DFT results

Compound & System & Functional & Remark & Result \\
\hline
a Ga dangling bond (backed by three N) with added Br near the interface of Si3N4 on the polar faces of GaN & 0.6 Å into the GaN from interface 1, the Ga face, (0001), of GaN against Si3N4 & HISS & one site in one model; the site was built around H, so may be tight; a lower structure may be missing; the passivant also bonds to other atoms; not checked against measurements & passivation reaction energy relative to Br2 molecules, with the Fermi level at GaN midgap (negative if exothermic) -0.07 eV; defect passivation reaction energy from HBr evolving 1/2 H2, exothermic negative, E_F at midgap of GaN 0.50 eV \\
extra Br atom at the dangling bond of a C atom bound to three Si atoms near the interface of SiO2 on the (0001) and (000-1) faces of 4H-SiC & 0.9 Å deep in 4H-SiC, interface 2, C-face (000-1) 4H-SiC/SiO2 & HISS & one site in one model; the site was built around H, so may be tight; a lower structure may be missing; its depth differs with its charge; not checked against measurements & passivation energy (negative if exothermic) relative to molecular Br2, for E_F at the 4H-SiC mid-gap -0.33 eV; defect passivation reaction energy from HBr evolving 1/2 H2, exothermic negative, E_F at midgap of 4H-SiC 0.23 eV \\